{"compound": "FePtNi10", "space_group": "C2/m", "system": "-2.4% uniaxial strain along [010]", "method": "GGA-PBEsol", "net spin moment [Bohr magnetons per atom]": 0.78}
{"compound": "Lu2Si2O7", "space_group": "C2/m", "method": "SevenNet-l3i5 (machine-learned potential)", "formation energy per atom [eV/atom]": -3.28}
{"compound": "Ag5Ge", "space_group": "Amm2", "method": "HSE", "volume [Å^3/atom]": 17.6}
{"compound": "Hf2VRh9", "space_group": "P-3m1", "method": "r²SCAN", "formation energy per atom [eV/atom]": -0.65}
{"compound": "zinc-blende BP", "system": "-2.4% biaxial strain in the (111) plane", "measured": "unstrained BP (F-43m): refractive index = 3.34 (at 458 nm, 298 K, Brewster angle)", "method": "G0W0+BSE", "refractive index n at 589 nm with electron-hole interaction": 3.208}
{"compound": "HfMnCu3Zn", "space_group": "R3m", "method": "MACE-MPA-0 (machine-learned potential)", "remark": "not the ground state", "arithmetic mean of the Voigt and Reuss shear moduli [GPa]": 49.81, "polycrystalline Young's modulus (Hill) [GPa]": 132.2, "largest normal-mode wavenumber at the simulation cell's Brillouin-zone center [cm-1]": 323.6, "Poisson's ratio (Hill)": 0.327, "longitudinal sound velocity vl (polycrystalline) [km s⁻¹]": 4.481, "transverse acoustic velocity vT in polycrystalline form [km s⁻¹]": 2.274}
{"compound": "W2MoGeC4", "space_group": "P3m1", "method": "HSE03", "electronic density of states near the Fermi level (within about 0.2 eV) [states/eV per atom]": 0.379}
{"compound": "Na2Rh", "space_group": "Fm-3m", "system": "at 2 GPa", "method": "r²SCAN", "remark": "doubtful: the run may have ended in a false, metastable or unconverged electronic or spin state", "volume [Å^3/atom]": 23.3}
{"compound": "ZnBeSe2", "space_group": "I-42d", "method": "HSE", "calculated lowest direct band-gap energy E_dir [eV]": 3.608}
{"compound": "ordered Ga0.8Al0.2P0.8As0.2", "space_group": "Imm2", "system": "+1.6% biaxial strain in the (010) plane", "method": "BEEF-vdW", "strain energy per atom [meV per atom]": 5.126, "direction-averaged in-plane stress σip (positive for tension) [GPa]": 2.514}
{"compound": "Mo6Sn2O", "space_group": "P-3m1", "method": "GGA-PBEsol", "elastic stiffness constant C33 [GPa]": 329.6, "elastic stiffness constant C44 [GPa]": 64.64, "Poisson's ratio (Hill)": 0.387, "longitudinal sound velocity vl (polycrystalline) [km s⁻¹]": 5.504, "transverse acoustic velocity vT in polycrystalline form [km s⁻¹]": 2.359, "θD^el [K]": 320.5}
{"compound": "ScRhIr2", "space_group": "P4/mmm", "method": "HSE", "minimum optical phonon frequency ω_min at the Γ point (imaginary modes negative) [cm-1]": 124.6}
{"compound": "Sc2O3", "space_group": "C2/m", "system": "on the lattice of Ga2O3", "measured": "unstrained Sc2O3 (bixbyite, Ia-3): static permittivity = 14", "method": "r²SCAN", "remark": "doubtful: a control may not isolate what it is meant to, or may not be quite as described", "static εr": 13.8}
{"compound": "AgRh3Cu6", "space_group": "Pm", "method": "PET-OMat-S (machine-learned potential)", "volume [Å^3/atom]": 13.3}
{"compound": "TiNiCuAl", "space_group": "P6_3mc", "method": "PET-OMat-S (machine-learned potential)", "elastic stiffness constant C44 [GPa]": 47.88, "Poisson's ratio (Hill)": 0.310, "longitudinal sound velocity vl (polycrystalline) [km s⁻¹]": 6.048, "transverse acoustic velocity vT in polycrystalline form [km s⁻¹]": 3.173, "θD^el [K]": 441.5}
{"compound": "VPt4", "space_group": "I4/m", "method": "SevenNet-l3i5 (machine-learned potential)", "bulk modulus B0 [GPa]": 241}